First-principles data

HfTaC2 [R-3m] by r²SCAN -> mean atomic volume 11.7 Å³ per atom
ordered Na0.5Li0.5BeN [Aea2] by r2SCAN+rVV10 -> mean atomic volume 10.7 Å³ per atom